Computed values

[LDA] Ni4ZnMgO8 [I-4] (remark: doubtful): heat of formation = -1.50 eV atom⁻¹
[r2SCAN] Sn2GeSi5 [Amm2]: heat of formation = 0.10 eV atom⁻¹
[PET-MAD-S 1.6 (machine-learned potential)] Bi3InPd4Au8 [I4/mmm]: heat of formation = -0.09 eV atom⁻¹
[vdW-DF2] CuSrBaO3 [Pmmn] (remark: doubtful: it includes the strain energy of another functional's geometry): heat of formation = -2.42 eV atom⁻¹
[MACE-MPA-0 (machine-learned potential)] Ti4NbTaHf2O16 [Imm2]: heat of formation = -3.21 eV atom⁻¹
[PBEsol+D3] ordered Mg0.5Zn0.5Se [R3m]: heat of formation = -0.88 eV atom⁻¹
[SevenNet-l3i5 (machine-learned potential)] Sn2Mo [P6222] (remark: doubtful: it relaxed to a cell whose proportions differ from the given one's by over 8%): heat of formation = 0.30 eV atom⁻¹
[r2SCAN] TiZrSi2Ge2 [P2]: heat of formation = -0.46 eV atom⁻¹
[PBE+D3(BJ)] ordered SnS1.5Se0.5 [Pm]: heat of formation = -0.49 eV atom⁻¹
[PBEsol] BiAgKCsI4Br2 [I-4m2]: heat of formation = -1.06 eV atom⁻¹
[PET-OMat-S (machine-learned potential)] BaHfTe3 [Pnma]: heat of formation = -1.15 eV atom⁻¹
[WC] Pt2Si [Pnma]: heat of formation = -0.63 eV atom⁻¹; vs measured: Pt2Si (I4/mmm): formation enthalpy = -0.737 eV/atom (298 K)
[PET-MAD-S 1.6 (machine-learned potential)] TlGaTe2 [I4/mcm]: heat of formation = -0.48 eV atom⁻¹
[rVV10] Bi3SbTe6 [Cm], two-dimensional crystal, number of layers: 1 (remark: doubtful: it includes the strain energy of another functional's geometry): heat of formation = -0.09 eV atom⁻¹
[PBE] ZnNa2SiO4 [Pc]: heat of formation = -2.13 eV atom⁻¹
[r2SCAN+D3(BJ)] Zn5CdS3Se3 [P3m1] (remark: doubtful: it includes the strain energy of another functional's geometry): heat of formation = -0.88 eV atom⁻¹
[PET-OMat-S (machine-learned potential)] Nb2NiS5 [Cmcm], two-dimensional crystal, number of layers: 1 (remark: doubtful: it includes the strain energy of another functional's geometry): heat of formation = -0.88 eV atom⁻¹
[LDA] FeMnP2Te6 [R3] (remark: doubtful: it includes the strain energy of another functional's geometry): heat of formation = 0.05 eV atom⁻¹
[MACE-MPA-0 (machine-learned potential)] Sn2NiFe [P6/mmm]: heat of formation = -0.10 eV atom⁻¹
[PBE] w-AlN: heat of formation = -1.54 eV atom⁻¹; vs measured: formation enthalpy = -318 kJ/mol (hexagonal, 298 K)
[r2SCAN+D3(BJ)] SnHfSe2Te2 [Pm]: heat of formation = -0.74 eV atom⁻¹
[PBE] Si3GeSn2 [Imm2]: heat of formation = 0.15 eV atom⁻¹
[r2SCAN] ZrHfCO [R3m] (remark: doubtful: it includes the strain energy of another functional's geometry): heat of formation = -1.96 eV atom⁻¹
[PBE] Ga4C3 [R-3m] (remark: doubtful: it includes the strain energy of another functional's geometry): heat of formation = 0.55 eV atom⁻¹
[r2SCAN] VNbAg6O8 [C2] (remark: doubtful: it includes the strain energy of another functional's geometry): heat of formation = -1.27 eV atom⁻¹
[PET-MAD-S 1.6 (machine-learned potential)] HfSnS4 [C2/m], sheet, 1 layer (remark: doubtful: it includes the strain energy of another functional's geometry): heat of formation = -1.12 eV atom⁻¹
[PBEsol+D3] ordered AlAs0.25P0.75 [P-43m]: heat of formation = -0.53 eV atom⁻¹
[SevenNet-l3i5+D3(BJ) (machine-learned potential)] GaIn3TeSe3 [P3m1]: heat of formation = -0.41 eV atom⁻¹
[PBE+D3(BJ)] Ge5Sn2C5 [Pm]: heat of formation = 0.70 eV atom⁻¹
[PBEsol] Al3Ga2InAs6 [Cm]: heat of formation = -0.34 eV atom⁻¹
[PET-MAD-S 1.6 (machine-learned potential)] ordered In0.5Ga0.5Se, two-dimensional crystal: heat of formation = -0.66 eV atom⁻¹
[LDA] GaZrH3 [Cmcm] (remark: doubtful: it includes the strain energy of another functional's geometry): heat of formation = -0.40 eV atom⁻¹